Computed values

Formula	Space group	Functional	Result
TaWNi3Ir3	Pm	r²SCAN	net magnetic moment 0.00 μB per atom
SrHf(BO3)2	P21/m	r²SCAN	density 5.64 g/cm³; energy above competing phases 51 meV/atom; cohesive energy 6.91 eV/atom
LiCuO2	P21/c	HSE06	computed least direct gap 2.40 eV
CsMo2I2Br5	#141	r2SCAN+U+rVV10	formation energy -0.97 eV per atom